DFT results

## Q³ α-cristobalite SiO₂(101) surface (4.9 SiOH nm⁻²), band of the O-H stretch of weakly hydrogen-bonded OH bonded to Hf and Si (one mode per cell) at the reacting site after the step Ta-O-H* + HfCl4 → Ta-O-HfCl3* + HCl (earlier: TaCl5 binds at O-H and loses Cl as HCl, then H2O replaces the grafted group's Cl with OH, releasing HCl (four times)), 1.6 nm² cell
r2SCAN+rVV10 results
remark: such values missed their lab check in r2SCAN+rVV10; the product may have lower forms
harmonic normal-mode frequency: 3568 cm-1
harmonic band position after H → D exchange: 2597 cm-1

## β-Si3N4(0001) with 6.0 OH and 6.0 NH per nm², band of the antisymmetric C-H stretch of CH3 bonded to Si (6 modes per cell) at the reacting site after the step O-H* + SiMe3(NMe2) → O-SiMe3* + HNMe2, 1.5 nm² cell
DFT-PBEsol results
remark: such values missed their lab check in r2SCAN+rVV10; the product may have lower forms
intensity-weighted band centre (harmonic): 3030 cm-1

## Si(100)-(2×1):H with one H bonded to each Si of every dimer, band of the bend of CH bonded to two C and Ru (the 5th highest in wavenumber of 5 such; one mode per cell) at the reacting site after the step Si-H* + Ru(EtCp)(dmpd) → Si-Ru(EtCp)* + Hdmpd (dmpd = 2,4-dimethylpentadienyl), 1.2 nm² cell
DFT-PBEsol results
remark: the product may have lower forms
harmonic normal-mode frequency: 780 cm-1

## wurtzite-phase ZnO(101̄0), clean, band of the antisymmetric Zn-O stretch of O bonded to Mo and three Zn (the lower in wavenumber of 2 such; one mode per cell) at the reacting site after the step MoO2Cl2 → MoO2Cl* + Cl*, 1.3 nm² cell
r2SCAN+rVV10 results
remark: such values missed their lab check in r2SCAN+rVV10; the product may have lower forms; less sure, as it couples to atoms that were held
harmonic normal-mode frequency: 430 cm-1

## uncovered (0001) face of ruthenium, band of the antisymmetric deformation of CH3 bonded to Al (2 modes per cell) at the reacting site after the step AlMe3 → AlMe2* + Me*, 1.0 nm² cell
rev-vdW-DF2 results
remark: such values missed their lab check in r2SCAN+rVV10; the product may have lower forms
intensity-weighted band centre (harmonic): 1392 cm-1

## hydroxylated (1̄11) face of monoclinic-phase HfO₂ with singly coordinated OH at 2.3 nm⁻² and bridging OH at 2.3 nm⁻², band of the bend of OH bonded to two Hf (the higher in wavenumber of 2 such; one mode per cell) at the reacting site after the step O-H* + ZrCl4 → O-ZrCl3* + HCl, 1.3 nm² cell
rev-vdW-DF2 results
remark: such values missed their lab check in r2SCAN+rVV10; the product may have lower forms
harmonic normal-mode frequency: 1078 cm-1

## a-InGaZnO₄ (6.9 OH/nm²), band of the Ti-Cl stretch of Cl bonded to Ti (mixed with the Ti-O stretch of OH bonded to Ga and Ti; the higher in wavenumber of 2 such; one mode per cell) at the reacting site after the step O-H* + TiCl4 → O-TiCl3* + HCl, 1.2 nm² cell
DFT-PBEsol results
remark: such values missed their lab check in r2SCAN+rVV10; one small patch, and a learned potential made the glass; the product may have lower forms
harmonic normal-mode frequency: 411 cm-1